formula & space group & case & method & remark & ⁹¹Zr quadrupole coupling constant C$_{Q}$ [MHz] & quadrupolar asymmetry parameter η$_{Q}$ & integrated spin magnetization in the atom's Voronoi volume [electrons] & p-orbital spin population in the atom's PAW sphere [electrons] & d-orbital spin population in the atom's PAW sphere [electrons] \\
\hline
monoclinic ZrO2 & P21/c & N on O's site next to Si on Zr's site, charge 0, spin 1/2, on the O site with 4 Zr at a mean 2.21 Å, about C1 symmetry, nucleus: Zr with 6 O at 2.03 to 2.26 Å and 1 N at 2.46 Å, 2.46 Å from the atom with the most spin & HSE06 & this charge is never the stable one & 39.1 & 0.67 & 0.003 & 0.001 & -0.002 \\